Simulation summary

* α-cristobalite SiO2(101) with 4.9 single silanols per nm², band of the O-H stretch of OH bonded to Hf (the highest in wavenumber of 3 such; one mode per cell) at the reacting site before the step Hf-O-H* + TiCl4 → Hf-O-TiCl3* + HCl (earlier: HfCl4 binds at O-H and loses Cl as HCl, then H2O replaces the grafted group's Cl with OH, releasing HCl (three times)), 1.6 nm² cell: rev-vdW-DF2 mean length of the stretching bonds 0.964 Å
* hydroxylated (-111) surface of monoclinic HfO₂ with 2.3 terminal OH/nm² and 2.3 bridging OH/nm², band of the Hf-O stretch of OH bonded to Hf (mixed with the torsion of OH bonded to Hf; one mode per cell) at the reacting site before the step O-H* + InMe3 → O-InMe2* + CH4, computational cell 1.3 nm² in area: r²SCAN+rVV10 mean length of the stretching bonds 2.037 Å, Cartesian force constant between the bond's two atoms (along the bond) 12.6 eV/Å², share of the named motion in the band 75 %
* a-InGaZnO₄ terminated by OH at an areal density of 6.9 nm⁻², band of the O-H stretch of OH bonded to Ga and In (one mode per cell) at the reacting site after the step O-HfCl3* + H2O → O-HfCl2(OH)* + HCl (earlier: HfCl4 binds at O-H and loses Cl as HCl), computational cell 1.2 nm² in area: GGA-PBEsol (remark: one small patch, and a learned potential made the glass; other bonds also changed, which the equation doesn't show; the product may have lower forms) mean length of the stretching bonds 0.977 Å
* (0001)-oriented β-Si₃N₄ with 6.0 NH₂ and 6.0 NH surface species per nm², band of the antisymmetric N-H stretch of weakly hydrogen-bonded NH2 bonded to Si (2 modes per cell) at the reacting site after the step N-H* + Mo(NtBu)2(NMe2)2 → N-Mo(NtBu)2(NMe2)* + HNMe2, computational cell 1.5 nm² in area: rev-vdW-DF2 (remark: the product may have lower forms) mean length of the stretching bonds 1.020 Å